Simulation summary

| Formula | Space group | Method | Calculated electronic band gap [eV] |
|---|---|---|---|
| CsRb5Bi2 | #156 | hybrid DFT (HSE06) | 0.30 |
| Sr2CaPd3Sb4 | P-4m2 | r²SCAN+rVV10 | 0.00 |
| Li3YBr6 | C2 | hybrid DFT (HSE06) | 5.33 |
| K2TlNpO5 | #71 | DFT (r2SCAN) | 1.17 |
| Tl3Ce3PaSe8 | #166 | r²SCAN+rVV10 | 0.62 |
| Na2Cu2MgSe4 | #12 | hybrid DFT (HSE06) | 0.00 |
| Sr3P3N7 | #13 | GW (G₀W₀@r²SCAN) | 5.15 |
| Sc6MnBi2 | P-62m | DFT (r2SCAN) | 0.00 |